Simulation summary

| Crystal | System | Theory | Remark | Result |
|---|---|---|---|---|
| O in an interstitial site of the (114) symmetric tilt grain boundary about [1-10] in C11b MoSi2 | area per solute atom of 0.81 nm² | RPBE | not checked against measurements | E_seg at the most stable site, relative to a bulk MoSi2 interstitial site (negative = bound) -2.59 eV |
| interstitial N at the coincidence interface of tetragonal MoSi2(110) with N-terminated TiN(111) | solute at the most stable interstitial site, one per 0.71 nm², 4:9 coincidence cell, 0.1° rotation, TiN strained by 0.9% and 0.6% | r²SCAN | not checked against measurements; an idealized interface, with no sites tried inside the TiN | E_segr vs interstitial solute in bulk MoSi2 (<0 = bound) -3.43 eV |